{"compound": "interstitially incorporated H close to where the SiO₂ film meets the Si(001) substrate in model 2", "system": "7.0 Å into the Si from interface 2, bonded to 2 Si at charge +1, bonded to 1 Si at charge -1", "method": "HSE06 hybrid DFT", "remark": "one site in one model; its depth differs with its charge; this method missed its lab check", "effective correlation energy U_eff at charge state 0 [eV]": -0.17}
{"compound": "insertion reaction SiCl₄ + GeH₂ → GeH₂ClSiCl₃ in the gas phase", "method": "transition-state theory with Eckart tunneling on PBE0-D3(BJ)//ωB97X-D3(BJ)", "remark": "the same calculation in ωB97M-V missed its lab check on rates; may be far slower at low pressure", "log10 k at 100 °C (high-pressure limit, k in cm³ molecule⁻¹ s⁻¹)": -13.2, "log10 k at 200 °C (high-pressure limit, k in cm³ molecule⁻¹ s⁻¹)": -13.2, "log10 k at 300 °C (high-pressure limit, k in cm³ molecule⁻¹ s⁻¹)": -13.2, "log10 k at 400 °C (high-pressure limit, k in cm³ molecule⁻¹ s⁻¹)": -13.2}
{"compound": "HZO", "space_group": "Pc", "system": "S at the O position (S_O), on the O site with 2 Hf + 2 Zr neighbours at a mean 2.19 Å, net spin 0 μB at charge +4 and 1 μB at charge +3, in a metastable form at charge +3", "method": "DD-r²SCAN", "remark": "it has rearranged away from the named sites; one charge is never the lowest (negative U); one vibration describes it poorly; an unsure charge correction; such values missed their lab check", "Huang–Rhys factor on the q = +4 potential energy surface, starting from the q = +3 structure": 68, "effective phonon energy ħΩ in charge state +4, along the +4/+3 configuration coordinate [meV]": 40, "Huang–Rhys factor on the q = +3 potential energy surface, starting from the q = +4 structure": 63, "effective phonon energy ħΩ in charge state +3, along the +4/+3 configuration coordinate [meV]": 32}
{"compound": "gallium zinc oxide (amorphous, 1 Ga per 1 Zn)", "system": "H atom (neighbours Zn at 1.67 Å (which has 3 O), Zn at 1.68 Å (3 O); nearest O at 2.52 and 2.65 Å) at an O vacancy holding one H (charge 0; as H on metal; the missing O was bonded to 1 Ga and 3 Zn; nearest metals Zn at 1.7 Å, Zn at 2.0 Å, Ga at 2.2 Å, Zn at 2.7 Å and Zn at 3.0 Å)", "method": "r2SCAN meta-GGA", "remark": "a learned potential made the glass; it may ionize in a larger cell; this form is never the stable one in HSE06", "integrated s spin density within the atom's PAW sphere [electrons]": 0.007}
{"compound": "substitutional S on one Si site 5.3 Å below the Si-terminated ZrSi₂(021) surface", "system": "axes c < a < b", "method": "rev-vdW-DF2", "remark": "this method missed its lab check on pure metals", "substitution energy ΔE_sub (S reservoir: H₂S gas minus H₂, Si reservoir: solid Si) [eV]": -0.14}
{"compound": "ferroelectric Pca2_1 Hf₀.₅Zr₀.₅O₂(001) film sandwiched between O-terminated RuO₂(100) electrodes under short-circuit conditions", "system": "8 cation planes thick, ordered alloy, rutile RuO2 strained to fit the film, abrupt single-domain model, polarization counted from cubic fluorite, with 1 O removed for each outermost cation at its top interface, polarized away from the top interface", "method": "TASK on r²SCAN+rVV10 geometries", "remark": "the same calculation in HSE06 missed its lab check; an electrode reconstructed; sensitive to spin", "Schottky barrier for electrons ΦBn (P away from the contact) [eV]": 2.60, "Schottky barrier for electrons ΦBn (P toward the contact) [eV]": 2.22, "hole barrier Φh at the interface with negative bound polarization charge [eV]": 2.73, "p-type Schottky barrier with polarisation pointing towards the interface [eV]": 3.11}
{"compound": "gaseous IrCp(CO)(SMe2)", "system": "name: carbonyl(cyclopentadienyl)(dimethyl sulfide)iridium", "method": "G0W0@ωB97X-D3(BJ)//ωB97X-D3(BJ)", "remark": "not checked against measurements", "IE of occupied level 13, numbered from the top with degenerate levels merged [eV]": 14.1, "IE of occupied level 14, numbered from the top with degenerate levels merged [eV]": 14.3, "IE of occupied level 15, numbered from the top with degenerate levels merged [eV]": 14.5, "IE of occupied level 16, numbered from the top with degenerate levels merged [eV]": 15.0, "IE of occupied level 17, numbered from the top with degenerate levels merged [eV]": 15.1, "IE of occupied level 18, numbered from the top with degenerate levels merged [eV]": 15.6}
{"compound": "saturated AlN(101̄0) with one Al–OH bond per topmost Al and one N–H bond per topmost N", "system": "band of the bend of OH bonded to Al (mixed with the Al-O stretch of OH bonded to Al; 4 modes per cell) at the reacting site before the step O-H* + HfCl4 → O-HfCl3* + HCl, 0.9 nm² cell", "method": "rev-vdW-DF2", "intensity-weighted mean harmonic frequency [cm-1]": 828}
{"compound": "Mg_Ga near the pseudomorphic Al₀.₂₅Ga₀.₇₅N/GaN(0001) heterointerface", "system": "4.0 Å into the Al0.25Ga0.75N from interface 1, the Ga face, (0001), of GaN against Al0.25Ga0.75N", "method": "HISS", "remark": "one site in one model; the same calculation in HSE06 missed its lab check", "energy of the 0/-1 transition level relative to the valence-band edge of GaN [eV]": 0.46}
{"compound": "hexagonal lanthanum oxide", "space_group": "P3̄m1", "system": "Sr at the La position (Sr_La), net spin 1 μB at charge 0 and 0 μB at charge -1", "method": "HSE06 hybrid DFT", "remark": "the same atoms are lower as another defect; such energies were too low in their lab check", "vertical optical emission energy, conduction band to defect, charge 0 before capture [eV]": 3.69}
{"compound": "interstitial H near the interface of amorphous Al2O3 on SnO(001)", "system": "0.0 Å into the SnO from interface 1, bonded to 1 O at charge +1, bonded to 1 Sn at charge -1, Fermi level at the VBM of SnO, against H2 molecules", "method": "r²SCAN+rVV10", "remark": "one site in one model; includes a wider rearrangement of the stack; not checked against measurements", "E^f (q = +1) [eV]": 0.52}
{"compound": "vanadium disilicide", "space_group": "P6₂22", "system": "randomly distributed Si vacancies, 3.2 per 100 lattice sites, or 5% of the Si sites, begun with parallel moments", "method": "r²SCAN on PBEsol geometries", "remark": "some moments ended antiparallel, which may not be the lowest order; this functional tends to overestimate metals' moments", "mean absolute value of the on-site magnetic moments mi [Bohr magnetons]": 0.02, "max. abs. site magnetic moment [Bohr magnetons]": 0.80}
{"compound": "sixfold-coordinated site on the α-AlF₃ (011̄2) surface", "system": "reaction Al* + 3 F* + 3 CH4(g) → Al vacancy + Al(CH3)3(g) + 3 HF(g) at a top Al atom (originally bonded to 6 F), 1.92 nm² cell", "method": "HSE06-D3(BJ)//r²SCAN+rVV10", "remark": "r2SCAN+rVV10 missed its lab check on which materials etch", "overall ΔE per removed atom [eV]": 10.88}
{"compound": "c-silicon", "system": "S–N defect pair (S_Si–N_Si), charge 0, spin 1/2, about C3v symmetry, nucleus: Si with 4 Si at 2.36 to 2.37 Å, 5.92 Å from the atom with the most spin, mean of 6 alike", "method": "HSE06 hybrid DFT", "remark": "the cell is far too small for this state; sensitive to the k-mesh; the isotropic part lacks core polarization", "smallest-magnitude principal value of the ²⁹Si hyperfine tensor [MHz]": -15.8, "intermediate-magnitude principal value of the ²⁹Si hyperfine tensor [MHz]": -16.0, "silicon-29 hyperfine interaction along the principal axis of strongest coupling [MHz]": -17.2}
{"compound": "clean Ir(111)", "system": "F atom (in F5W; bonded to W; F-W 1.89 Å) of the adsorbed product of the step WF6 → WF5* + F*, coverage 0.98 per nm²", "method": "RPBE ΔSCF on r²SCAN+rVV10 geometries", "remark": "not checked against measurements; the product may have lower forms; a charge-transfer final state, so the main line may lie higher", "F 1s binding energy shift relative to F bonded to W in gas-phase WF₆ (work function of the adsorbate-free surface added) [eV]": -4.55}
{"compound": "surface reaction MoBr₄_ad → MoBr₃_ad + Br_ad on Si-terminated MoSi₂(112) (tetragonal phase) in the presence of 8.1 coadsorbed Cl per nm²", "system": "1.24 nm² cell", "method": "rev-vdW-DF2", "remark": "this method missed its lab check on clean surfaces' barriers; the layer has a lower arrangement that the search missed; the saddle has no imaginary mode on a rigid slab; the surface itself rearranges; the layer rearranges into a higher form than its reference, and a lower one may exist; may include a further rebuilding of the surface; it binds differently on the clean surface", "change in transition-state energy from the clean surface, with both energies relative to the gas [eV]": 3.65}
{"compound": "monoclinic HfO2", "space_group": "P21/c", "system": "C on O's site next to Ta on Hf's site, charge +2, spin 1/2, on the O site with 3 Hf at a mean 2.08 Å, about C1 symmetry, nucleus: O with 1 C at 1.44 Å, 1 Ta at 2.19 Å and 2 Hf at 2.22 to 2.23 Å, 1.44 Å from the atom with the most spin", "method": "HSE06 hybrid DFT", "¹⁷O isotropic hyperfine coupling constant [MHz]": -10.1, "¹⁷O dipolar hyperfine coupling T (A∥ = a_iso + 2T) [MHz]": -11.9, "electric quadrupole interaction constant eQV_zz/h of O-17 [MHz]": -6.85, "electric field gradient asymmetry parameter": 0.22, "Voronoi spin population of the atom [electrons]": 0.072, "PAW-sphere s spin population of the atom [electrons]": 0.001}
{"compound": "indium zinc oxide (amorphous, 2 In per 1 Zn)", "system": "In atom (bonded to 6 O at 2.08 to 2.32 Å), defect-free, quenched sample 8", "method": "r²SCAN with semicore states", "remark": "such values missed their lab check, which had only other elements; a learned potential made the glass", "¹¹⁵In NMR quadrupolar coupling parameter C_Q [MHz]": -96}
{"compound": "pristine RuAl(110)", "system": "ordered monolayer of the phosphonic acid C10H6F17O3P (R-PO(OH)2 → RPO3H* + ½ H2, R = 1H,1H,2H,2H-perfluorodecyl)", "method": "rev-vdW-DF2", "remark": "this kind of calculation missed its lab check; r2SCAN+rVV10's magnetism here may be an artefact", "surface density that minimises the energy per adsorbed molecule (2.28, 2.66 and 3.19 compared) [molecules/nm²]": 3.19}
{"compound": "Mg-doped m-ZrO₂ (space group P21/c), 3.12 cat.% Mg, with 1.56% compensating and 3.12% uncompensated vacancies on the O sites", "system": "stress-free, one quasi-random Zr31MgO61 cell", "method": "DFT-LDA", "remark": "not checked against measurements", "computed bandgap (counting any defect levels) [eV]": 0.6}
{"compound": "nickel", "space_group": "Fm3̄m", "system": "bound vacancy–phosphorus pair, ferromagnetic, P next to 12 Ni, including the vacancy's formation, P taken from PH3 with release of H2", "method": "PBEsol on rescaled RPBE geometries", "remark": "not checked against measurements", "E_sol (no ZPE) [eV]": -1.44, "energy of solution E_sol corrected for zero-point vibrations using RPBE frequencies [eV]": -1.64}
{"compound": "[VOF₃(OH)]2- in aqueous media", "system": "distorted trigonal bipyramidal, doublet", "method": "ωB97M-V/SMD//B3LYP-D4 with no outer waters", "WBI_min(V–F)": 0.44, "V–F Wiberg bond index (highest value)": 0.47, "V–oxo Wiberg bond index": 1.79, "Wiberg index W_V–OH": 0.61}
{"compound": "OH-terminated amorphous InGaZnO₄ (6.9 OH nm⁻²)", "system": "C atom (in C6H17HfN2O; bonded to 3 H and C; one of 2 alike) of the adsorbed product of the step O-Hf(NEtMe)3* + H2O → O-Hf(NEtMe)2(OH)* + HNEtMe (earlier: Hf(NEtMe)4 binds at O-H and loses NEtMe as HNEtMe), coverage 0.86 per nm²", "method": "PBEsol ΔSCF on r²SCAN+rVV10 geometries", "remark": "its lab check passed, but had no case like this; one small patch, and a learned potential made the glass; the surface is metastable, as it has a lower form; the product may have lower forms", "C 1s core ionization energy (relative to the vacuum level of the surface with no adsorbate, calibrated using one experimental peak) [eV]": 289.03}
{"compound": "the gas-phase abstraction Pt(acac)2 + O → Pt(CH3C(O)CHC(CH2)O)(acac) + OH", "system": "acac: acetylacetonate", "method": "ωB97M-V//ωB97X-D3(BJ)", "transmission coefficient κ (Eckart tunneling, highest TS, 100 °C)": 4.7, "transmission coefficient κ (Eckart tunneling, highest TS, 200 °C)": 2.7, "transmission coefficient κ (Eckart tunneling, highest TS, 300 °C)": 2, "transmission coefficient κ (Eckart tunneling, highest TS, 400 °C)": 1.7}
{"compound": "Mo(110), with half a layer of O in threefold hollows (2×1)", "system": "surface Mo atom (bonded to 2 O and 10 Mo, and to C of the adsorbate; 1.0 Å below the adsorbate-free surface's top heavy atom) beside reacted Hf(MeCp)2Me(OMe) (split into C13H17HfO (on Mo and O) and CH3 (on Mo)), coverage 0.55 per nm²", "method": "r²SCAN on r²SCAN+rVV10 geometries", "remark": "other products may be lower", "initial-state Bader charge of Mo (no core hole) [e]": 0.69, "atoms-in-molecules (AIM) charge on Mo with the core vacancy present and its charge counted [e]": 0.23}
{"compound": "one additional O atom incorporated in an amorphous Ti₆₀Ni₄₀ matrix", "system": "mean over cells, without zero-point energy", "method": "RPBE on rescaled r²SCAN geometries", "remark": "not checked against measurements; a learned potential made the glass", "energy change per atom on dissolving from triplet O₂ gas into the most stable site [eV]": -4.95}
{"compound": "beta-silicon nitride", "system": "Si–Ge defect pair (Si_N–Ge_Si), charge +2, spin 1/2, on the N site with 3 Si at a mean 1.74 Å, about Cs symmetry, nucleus: N with 3 Si at 1.72 to 1.79 Å, 2.5 Å from the atom with the most spin, mean of 2 alike", "method": "PBEsol on HSE06 geometries", "a_iso(¹⁴N) [MHz]": 9.60, "¹⁴N dipolar HFCC A_dip (A∥ = A_iso + 2A_dip) [MHz]": 1.79, "¹⁴N nuclear quadrupole coupling constant [MHz]": -1.15, "Voronoi spin population of the atom [electrons]": 0.039}
{"compound": "indium zinc oxide (amorphous, 5 In per 1 Zn)", "system": "O atom (bonded to 3 In and 1 Zn at 1.92 to 2.20 Å), defect-free, quenched sample 6", "method": "r²SCAN with semicore states", "remark": "such values missed their lab check; a learned potential made the glass", "C_Q(¹⁷O) [MHz]": 2.11}
{"compound": "isolated Nb adatom on a 1T-SnS₂ monolayer", "method": "rev-vdW-DF2", "remark": "the same calculation in r2SCAN+rVV10 missed its lab check on metal adatoms", "adatom adsorption energy E_ads (gas-phase atom as zero, negative if bound) [eV]": -6.725}
{"compound": "loss of H⁺ from [Hg(C₂H₃O₂)(H₂O)₃]⁺ to give [Hg(C₂H₃O₂)(OH)(H₂O)₂] in water", "system": "ligand, in any protonation state: acetate", "method": "LC-ωPBE-D3(BJ)/SMD//B3LYP-D4 with no outer waters and a literature proton hydration energy", "remark": "the same calculation in ωB97M-V/SMD missed its lab check; the method's mean absolute error on like measurements is 4.1 log units", "pK_a at 25 °C": -0.1}
{"compound": "reaction TiCpCl3* → Ti(cyclo[CCHCHCHCH])Cl3* + H* on Al-terminated γ-TiAl(110) precovered with 7.3 Cl per nm²", "system": "1.37 nm² cell", "method": "harmonic transition-state theory on r²SCAN+rVV10//rev-vdW-DF2", "remark": "the same calculation in rev-vdW-DF2 missed its lab check on clean surfaces' barriers; the surface itself rearranges; the energy of spin polarization is rev-vdW-DF2's; counts from the reactant's rearranged layer; the top may be too high, as its layer is in a higher form than the reactant's; the search may have missed a lower arrangement of the layer; may include a further rebuilding of the surface; the layer is metastable; any barrier to entering the layer is left out; the slab's lower magnetic state isn't used; may be too fast, as any rise to the separated fragments isn't counted", "log10 of the reactive sticking probability at 300 °C, assuming no blocking by the layer": -5.6}
{"compound": "a bilayer of WSSe (Se-W-S from the bottom) on WSSe (S-W-Se from the bottom) in AbA AbA stacking", "system": "at -4% biaxial strain, sites lettered from the bottom, anions in capitals", "method": "rev-vdW-DF2", "remark": "not checked against measurements; sensitive to the choice of valence shells", "energy measured from that of the AbA BcB registry [meV per unit cell]": 56.54, "vdW gap d_vdW (atomic plane to atomic plane) [angstrom]": 3.790}